Computed values

- orthorhombic LiSi2N3(1 1 0) slab (Cmc21, No. 36): r2SCAN+rVV10 ionization potential 5.70 eV
- orthorhombic WYB4(1 0 2) slab (Immm, No. 71): r²SCAN WF 3.57 eV
- hexagonal Bi2FeTb6 (P-62m, No. 189): r²SCAN (remark: 4f moments left out; the magnetic order is undecided) largest local moment 2.71 μB, saturation magnetization 0.00 T, absolute DOS spin polarization at E_F 0.00 %, FM stabilisation energy against the most favourable competing order -4 meV per magnetic atom
- monoclinic GaCo5 (C2/m, No. 12), boron interstitial: r²SCAN binding energy E_b of one inserted B atom -0.68 eV, volume change on inserting one B atom 4.4 Å^3, change in the cell's net magnetic moment due to a single boron interstitial -2.26 μB
- trigonal ScLiSeS(11-20) slab (P3m1, No. 156): r2SCAN+rVV10 E_surf 0.83 J/m2
- tetragonal Be4CdTe5 (I-4, No. 82), neutral tellurium vacancy defect: r2SCAN+rVV10 net moment change per monovacancy (ΔM_vac) 0.00 μB
- orthorhombic LuSi (Cmcm, No. 63): r²SCAN theoretical density 8.45 g/cc, signed distance to the hull of all other phases (positive above) -79 meV per atom, cohesive energy 5.33 eV per atom, total density of states (TDOS) at E_F 0.42 per eV per atom [lab value: density = 8.461 g/cm³ (X-ray)]
- SrPd4Bi12 (Im-3), (100) surface: r2SCAN+rVV10 E_surf 0.65 J/m2
- triclinic SnZnCu2TeSe3(1 1 2) slab (P1, No. 1): r2SCAN+rVV10 (remark: may be polar) E_surf 0.54 J/m2
- orthorhombic perovskite GaLaO3, neutral oxygen vacancy defect, O-rich growth conditions: HSE06 energy of formation 5.46 eV
- rock-salt InAs (Fm-3m, No. 225), sulfur interstitial: r²SCAN (remark: with one As atom pushed out of its site, with the framework broken) binding energy E_b of one inserted S atom 0.49 eV
- CuMg2AlSe4 (I-4): r²SCAN mean atomic volume 23.9 A^3/atom